According to MS2, Ga3InCdMgO8 (space group R3m) (remark: doubtful: it includes the strain energy of another functional's geometry) has an excess enthalpy over a mechanical mixture of R-3m Mg2InGa3O8 and R-3m Cd2InGa3O8 of 10.73 meV atom⁻¹.